DFT results

Calculations on Li2HgSiS3Se (Cm) with PBEsol yield an elastic Debye temperature of 247.7 K.